DFT results

[r2SCAN molecular dynamics] Si(100)-(2×1), with one NH2 and one H on each dimer, and every NH2 on the same side of the row, recoil ejection of Si(NH2) from the surface, kick along the outward normal to the group Si(NH2) as a whole, which has 3 Si-Si bonds to the surface and whose Si lies 2.25 Å below the highest atom, 1.18 nm² cell at 0 K, one trajectory after a recoil of 8.5 eV: Ek of Si(NH2) normal to the surface (t = 107.12 fs) = 0.71 eV, Ek of Si(NH2) normal to the surface (t = 137.97 fs) = 0.47 eV
[r2SCAN molecular dynamics] β polymorph of Si3N4 with 6.0 NH2 and 6.0 NH per nm² on its (0001) facet, recoil ejection of Si(NH2) from the surface, kick along the outward normal to the group Si(NH2) as a whole, which has 3 Si-N bonds to the surface and whose Si lies 2.27 Å below the highest atom, 1.50 nm² cell at 0 K, one trajectory after a recoil of 22.62 eV: Ek of Si(NH2) normal to the surface (t = 56.99 fs) = 3.39 eV, Ek of Si(NH2) normal to the surface (t = 70.96 fs) = 2.92 eV, Ek of Si(NH2) normal to the surface (t = 85.3 fs) = 2.79 eV, Ek of Si(NH2) normal to the surface (t = 98.78 fs) = 2.77 eV